Formula & Case & Functional & Energy relative to the unstrained cell [meV/atom] & Shear stress [GPa] \\
\hline
B1 InN & +2.25% shear strain between [110] and [001] & GFN1-xTB (tight binding) & 1.132 & 1.133 \\